| Compound | Space group | System | Functional | Remark | Highest optical phonon frequency at Γ [cm-1] |
|---|---|---|---|---|---|
| ScGa2AlN4 | Pmm2 | - | PET-OMat-S (machine-learned potential) | without LO-TO splitting | 697 |
| As4 Pt4 Y3 | No. 71 | - | PET-OMat-S (machine-learned potential) | without LO-TO splitting | 263 |
| Ga2 In2 S1 Te5 | No. 8 | - | PET-OMAD-S (machine-learned potential) | without LO-TO splitting | 275 |
| Na2LaYSe4 | P2/m | - | PET-MAD-S 1.6 (machine-learned potential) | without LO-TO splitting | 209 |
| K2PdSe2 | Cmc21 | - | PBEsol | without LO-TO splitting | 238 |
| Cu1 Ni1 Pd1 Sn1 | No. 47 | applied [001]–[010] shear of +2.4% | LDA | without LO-TO splitting | 242 |
| Al1 In8 | No. 139 | - | PBEsol | without LO-TO splitting | 144 |
| Au1 Cs2 Cu1 Te2 | No. 12 | - | PBEsol | without LO-TO splitting | 271 |